Simulation summary

Formula & Symmetry & Case & measured & Theory & Result \\
\hline
Ga$_2$GeO$_5$ & #63 & - & Ga2GeO5 (Pnnm): density 4.98 g/cm³ & r²SCAN & a-axis lattice constant 3.664 angstrom; cell parameter along the b axis 9.784 angstrom; length of lattice vector c 9.606 angstrom; density 5.633 g/cm^3; average nearest-neighbor distance 1.875 angstrom; average distance between Ga and its 6 nearest neighbours 2.015 angstrom \\
NiCo$_2$Fe$_2$ & #107 & - & - & r²SCAN & a-axis lattice constant 2.460 angstrom; length of lattice vector c 18.50 angstrom; density 8.547 g/cm^3; average nearest-neighbor distance 2.459 angstrom; minimum distance between any two atoms 2.456 angstrom \\
GaInO$_3$ & #36 & - & - & r2SCAN+D3(BJ) & a-axis lattice constant 3.274 angstrom; cell parameter along the b axis 14.65 angstrom; length of lattice vector c 5.146 angstrom; density 6.259 g/cm^3; average nearest-neighbor distance 1.917 angstrom; average distance between Ga and its 4 nearest neighbours 1.876 angstrom \\
VPd9Sn2 & P4/mmm & In substituting for Sn, 1 in 4 & - & r²SCAN & a-axis lattice constant 3.956 angstrom; length of lattice vector c 11.89 angstrom; ⟨d$_{NN}$⟩ (dopant site, 12-fold coordination) 2.828 angstrom; relative change in volume per atom -0.109 % \\
IrLa$_3$ & - & (100) surface slab, thickness: approx. 11 Å & - & GGA-PBEsol & a-axis lattice constant 6.496 angstrom; cell parameter along the b axis 9.979 angstrom; average nearest-neighbor distance 2.793 angstrom; thickness d from the bottommost to the topmost atom 10.04 angstrom \\
AlAsSiS & - & Ga substituting for Al in a sheet, 1 in 12 & - & HSE & a-axis lattice constant 3.640 angstrom; thickness d from the bottommost to the topmost atom 4.522 angstrom; ⟨d$_{NN}$⟩ (dopant site, 4-fold coordination) 2.381 angstrom; relative change in area per atom 0.068 % \\
Ga$_5$InP$_6$ & #25 & aluminum on the gallium site (AlGa) (site 1 of 3), 5% Al doping & - & HSE & a-axis lattice constant 3.909 angstrom; cell parameter along the b axis 11.76 angstrom; length of lattice vector c 5.537 angstrom; ⟨d$_{NN}$⟩ (dopant site, 4-fold coordination) 2.372 angstrom; relative change in volume per atom 0.005 % \\
Pt$_3$ZrMg$_2$ & #123 & - & - & r²SCAN & a-axis lattice constant 3.077 angstrom; length of lattice vector c 10.43 angstrom \\
In2Al5As6Sb & Cm & Zn substituting for Al (site 1 of 5), 1 in 10 & - & r²SCAN & a-axis lattice constant 18.25 angstrom; cell parameter along the b axis 4.093 angstrom; length of lattice vector c 10.18 angstrom; ⟨d$_{NN}$⟩ (dopant site, 4-fold coordination) 2.469 angstrom; relative change in volume per atom -0.242 % \\
ScTi4Ir5 & P4/mmm & - & - & r²SCAN & a-axis lattice constant 2.968 angstrom; length of lattice vector c 17.31 angstrom; density 13.05 g/cm^3; average nearest-neighbor distance 2.689 angstrom; minimum distance between any two atoms 2.624 angstrom \\
tetragonal copper cadmium germanium selenide & - & strontium on the cadmium site (SrCd), sublattice concentration 1/4 & - & HSE & a-axis lattice constant 5.916 angstrom; length of lattice vector c 10.94 angstrom; ⟨d$_{NN}$⟩ (dopant site, 4-fold coordination) 2.905 angstrom; relative change in volume per atom 2.293 % \\
AlInCd$_3$O$_6$ & #160 & - & - & r²SCAN & a-axis lattice constant 3.408 angstrom; length of lattice vector c 44.80 angstrom \\
LaMg$_8$Ca$_3$ & #160 & copper on the magnesium site (CuMg) (site 1 of 4), sublattice concentration 1/32 & - & GGA-PBEsol & a-axis lattice constant 6.136 angstrom; length of lattice vector c 29.99 angstrom; ⟨d$_{NN}$⟩ (dopant site, 6-fold coordination) 2.930 angstrom; relative change in volume per atom -1.430 % \\
breathing pyrochlore Cr$_4$InCuS$_8$ & - & phosphorus on the sulfur site (PS) (next to 3 Cr and 1 In), sublattice concentration 1/16 & - & r²SCAN & a-axis lattice constant 10.09 angstrom; ⟨d$_{NN}$⟩ (dopant site, 4-fold coordination) 2.408 angstrom; relative change in volume per atom -0.191 % \\
MnPdLaGe$_2$ & #119 & - & - & GGA-PBEsol & a-axis lattice constant 4.238 angstrom; length of lattice vector c 10.40 angstrom \\
TaNbO4 & I41 & - & - & HSE & a-axis lattice constant 9.695 angstrom; length of lattice vector c 5.946 angstrom \\
Hf$_2$Si (dihafnium silicide) & #140 & zirconium on the hafnium site (ZrHf), sublattice concentration 1/16 & - & r²SCAN & a-axis lattice constant 6.563 angstrom; length of lattice vector c 5.178 angstrom; ⟨d$_{NN}$⟩ (dopant site, 15-fold coordination) 3.174 angstrom; relative change in volume per atom 0.303 % \\
Fe2CoPt5Ni2 & P2/m & - & - & GGA-PBEsol & a-axis lattice constant 4.528 angstrom; cell parameter along the b axis 2.683 angstrom; length of lattice vector c 10.86 angstrom \\
Fe$_9$ZrHf$_2$ & #166 & - & - & r²SCAN & a-axis lattice constant 4.946 angstrom; length of lattice vector c 23.87 angstrom \\
In$_3$CuCa$_3$Si$_2$ & #189 & - & - & r²SCAN & a-axis lattice constant 7.263 angstrom; length of lattice vector c 4.414 angstrom; density 4.812 g/cm^3; average nearest-neighbor distance 2.874 angstrom; minimum distance between any two atoms 2.793 angstrom \\
Ni$_2$LaO$_4$ & #15 & - & - & r²SCAN & a-axis lattice constant 8.191 angstrom; cell parameter along the b axis 9.688 angstrom; length of lattice vector c 5.794 angstrom \\
Sn2TiO4 & P42/mbc & Sc substituting for Ti, 1 in 4 & - & r²SCAN & a-axis lattice constant 8.490 angstrom; length of lattice vector c 6.020 angstrom; ⟨d$_{NN}$⟩ (dopant site, 6-fold coordination) 2.100 angstrom; relative change in volume per atom 0.587 % \\
calcite (calcium carbonate) & - & boron on the carbon site (BC), sublattice concentration 1/8 & - & HSE & a-axis lattice constant 5.010 angstrom; length of lattice vector c 17.20 angstrom; ⟨d$_{NN}$⟩ (dopant site, 3-fold coordination) 1.348 angstrom; relative change in volume per atom 0.581 % \\
SnGe$_2$SiO$_8$ & #10 & antimony on the germanium site (SbGe), sublattice concentration 1/8 & - & r²SCAN & a-axis lattice constant 4.446 angstrom; cell parameter along the b axis 2.943 angstrom; length of lattice vector c 9.030 angstrom; ⟨d$_{NN}$⟩ (dopant site, 6-fold coordination) 2.003 angstrom; relative change in volume per atom 2.836 % \\